Crystal, System, Functional, Remark, Mean length of the bonds involved in the stretch [angstrom]
Si(111) with each topmost Si atom capped by a single OH group, "band of the Si-O stretch of OH bonded to Si (one mode per cell), computational cell 1.2 nm² in area", PBEsol, an idealized termination, 1.680